HfTaC2 in #166 by PET-OMAD-S (machine-learned potential) -> atomic volume 11.5 Å³ per atom